Computed values

Task: estimate the r²SCAN result for TiCaGeO5 (space group C2/c).
Answer: nearest neighbours (Ge–O) 1.75 Å, nearest neighbours (Ti–O) 1.88 Å and nearest neighbours (Ca–O) 2.30 Å

Task: estimate the r²SCAN result for NpP2BrO8 (space group P-1).
Answer: nearest neighbours (P–O) 1.51 Å, nearest neighbours (Br–O) 2.06 Å and nearest neighbours (Np–O) 2.12 Å

Task: estimate the r²SCAN result for AuRhCa2 (space group P4/mmm).
Answer: nearest neighbours (Ca–Au) 3.03 Å and nearest neighbours (Ca–Rh) 3.03 Å

Q: What does r²SCAN give for Y3SeS2 (space group Immm)?
A: The nearest neighbours (Y–S) is 2.74 Å and the nearest neighbours (Y–Se) is 2.80 Å.

Q: What does r²SCAN give for GaSr8Ge2 (space group C2/m)?
A: The nearest neighbours (Sr–Ge) is 3.16 Å and the nearest neighbours (Sr–Ga) is 3.30 Å.

Q: What does r²SCAN give for Hf5TiIn6 (space group Immm)?
A: The nearest neighbours (Hf–In) is 3.06 Å, the nearest neighbours (Hf–Ti) is 3.06 Å, the nearest neighbours (In–In) is 3.07 Å and the nearest neighbours (Hf–Hf) is 3.08 Å.

Task: estimate the r²SCAN result for ZnCu2Ni (space group I-4m2).
Answer: nearest neighbours (Cu–Cu) 2.52 Å, nearest neighbours (Ni–Cu) 2.52 Å and nearest neighbours (Ni–Zn) 2.52 Å

Task: estimate the r²SCAN result for WCe2N4 (space group I4/mmm).
Answer: nearest neighbours (W–N) 1.97 Å and nearest neighbours (Ce–N) 2.27 Å